First-principles data

DFT-LDA gives an isolated sheet of SnPtS₄ (space group #10) (2-layer-thick film) an E_vac − E_CBM of 5.1 eV.
PBE0 predicts that an isolated sheet of SnSSe (space group #10) (3-layer-thick film) has an E_vac − E_VBM of 7.0 eV.
GGA-PBE predicts that the (11-20) face of ordered Cd₀.₅Zn₀.₅S (space group #160) (film 5.9 angstroms in thickness) has an E_vac − E_CBM of 3.8 eV.
rSCAN gives BaI2 (space group P31m) a calculated largest gap near EF of 3.470 eV and a calculated energy gap between occupied and unoccupied states of 3.470 eV.
GGA-PBEsol gives MgCd4SSe4 (space group Imm2) a hole effective mass (harmonic mean over directions) of 0.238 mₑ, a VRH shear modulus G of 15.57 GPa and an aggregate Young's modulus Y (VRH) of 42.56 GPa.
r²SCAN gives a (111) film of Au (about 9 Å thick) a calculated band gap Eg of 0.0 eV.
GGA-PBE predicts that K₂Na₂Pb₂PN₃ (space group #42) has a ΔEf of 0.4 eV/atom.
GGA-PBE predicts that an isolated sheet of ZrSSe has an E_vac − E_VBM of 6.0 eV.